Calculated properties

| compound | space group | case | method | remark | Eb(solute–vacancy), with Eb > 0 for attraction [eV] |
|---|---|---|---|---|---|
| hafnium carbide (HfC) | Fm-3m, No. 225 | vacancy-assisted calcium migration, on Hf's site, paired with a vacancy of Hf | DFT-r2SCAN | not checked against measurements | 1.64 |
| Mo2C | Pbcn | Zn migration by the vacancy mechanism, on Mo's site, paired with a vacancy of Mo, axes a < c < b | RPBE on r²SCAN geometries | not checked against measurements | 0.21 |
| Nb4N3 | I4/mmm, No. 139 | vacancy-assisted gallium migration, on Nb's site, paired with a vacancy of Nb | DFT-r2SCAN | not checked against measurements | 0.30 |
| Ru2Al3 | I4/mmm | Y migration by the vacancy mechanism, on Al's site, paired with a vacancy of Al | PBEsol on r²SCAN geometries | not checked against measurements | 0.38 |
| ScAl | Pm-3m | Cd migration by the vacancy mechanism, on Al's site, paired with a vacancy of Al | RPBE on r²SCAN geometries | not checked against measurements | 0.02 |
| CoSi2 | Fm-3m | Pt migration by the vacancy mechanism, starting from Pt on Si's site and a vacancy of Si, whose lowest pair has Pt moved to Co's site | RPBE on r²SCAN geometries | not checked against measurements; a structure wasn't relaxed in its final electronic state; the host rearranges differently round the pair and the lone vacancy | 0.87 |
| zirconium disilicide (ZrSi2) | Cmcm, No. 63 | vacancy-assisted palladium migration, on Zr's site, paired with a vacancy of Zr, axes c < a < b | PBEsol on r²SCAN geometries | not checked against measurements | -0.04 |
| zirconium nitride (ZrN) | Fm-3m, No. 225 | vacancy-assisted beryllium migration, on N's site, paired with a vacancy of N | optB86b-vdW on r²SCAN geometries | not checked against measurements | 0.21 |
| trinickel silicide (Ni3Si) | Pm-3m, No. 221 | vacancy-assisted ruthenium migration, on Ni's site, paired with a vacancy of Ni | DFT-r2SCAN | not checked against measurements | 0.15 |
| nickel disilicide (NiSi2) | Fm-3m, No. 225 | vacancy-assisted beryllium migration, on Si's site, paired with a vacancy of Si | optB86b-vdW on r²SCAN geometries | not checked against measurements | -0.17 |
| diniobium nitride (Nb2N) | P-31m, No. 162 | vacancy-assisted iridium migration, on Nb's site, paired with a vacancy of Nb | PBEsol on r²SCAN geometries | not checked against measurements | 0.58 |
| niobium carbide (NbC) | Fm-3m, No. 225 | vacancy-assisted calcium migration, on Nb's site, paired with a vacancy of Nb | DFT-r2SCAN | not checked against measurements | -0.07 |
| AlIr | Pm-3m, No. 221 | vacancy-assisted chromium migration, on Al's site, paired with a vacancy of Al | optB86b-vdW on r²SCAN geometries | not checked against measurements | -0.09 |
| AlOs | Pm-3m, No. 221 | vacancy-assisted silver migration, on Al's site, paired with a vacancy of Al | RPBE on r²SCAN geometries | not checked against measurements; in the lowest pair an atom of Os has filled the Al vacancy and left its own site empty | 0.65 |
| NiAl | Pm-3m | Ru migration by the vacancy mechanism, starting from Ru on Al's site and a vacancy of Al, whose lowest pair has Ru moved to Ni's site | optB86b-vdW on r²SCAN geometries | not checked against measurements; a lower, disordered structure isn't counted | 0.36 |
| CuAl2 | I4/mcm | Co migration by the vacancy mechanism, starting from Co on Al's site and a vacancy of Al, whose lowest pair has Co moved to Cu's site | RPBE on r²SCAN geometries | not checked against measurements; the host rearranges differently round the pair and the lone vacancy | 0.56 |
| molybdenum phosphide (MoP) | P-6m2, No. 187 | vacancy-assisted indium migration, on P's site, paired with a vacancy of P | optB86b-vdW on r²SCAN geometries | not checked against measurements | 0.07 |
| tungsten disilicide (WSi2) | I4/mmm, No. 139 | vacancy-assisted niobium migration, on W's site, paired with a vacancy of W | optB86b-vdW on r²SCAN geometries | not checked against measurements; may not be converged with the cell's size; a structure wasn't relaxed in its final electronic state | 0.01 |
| titanium disilicide (TiSi2) | Cmcm, No. 63 | vacancy-assisted palladium migration, on Si's site, paired with a vacancy of Si, axes a < c < b | DFT-r2SCAN | not checked against measurements | -0.24 |
| ruthenium monosilicide (RuSi) | Pm-3m, No. 221 | vacancy-assisted gold migration, on Si's site, paired with a vacancy of Si | PBEsol on r²SCAN geometries | not checked against measurements; may not be converged with the cell's size | -0.12 |
| hafnium diboride (HfB2) | P6/mmm, No. 191 | vacancy-assisted chromium migration, on Hf's site, paired with a vacancy of Hf | RPBE on r²SCAN geometries | not checked against measurements; may not be converged with the cell's size | 0.23 |
| RuTi | Pm-3m | Sb migration by the vacancy mechanism, on Ti's site, paired with a vacancy of Ti | optB86b-vdW on r²SCAN geometries | not checked against measurements | 0.25 |
| molybdenum disilicide (MoSi2) | I4/mmm, No. 139 | vacancy-assisted rhenium migration, on Mo's site, paired with a vacancy of Mo | optB86b-vdW on r²SCAN geometries | not checked against measurements; may not be converged with the cell's size; a structure wasn't relaxed in its final electronic state | 0.15 |
| molybdenum mononitride (MoN) | Pnma, No. 62 | vacancy-assisted gallium migration, on Mo's site, paired with a vacancy of Mo, axes b < c < a | DFT-r2SCAN | not checked against measurements; the perfect host can distort, which makes this less sure; a structure wasn't relaxed in its final electronic state | 0.70 |
| Ti2AlN | P63/mmc | Ca migration by the vacancy mechanism, on Al's site, paired with a vacancy of Al | DFT-r2SCAN | not checked against measurements | 0.27 |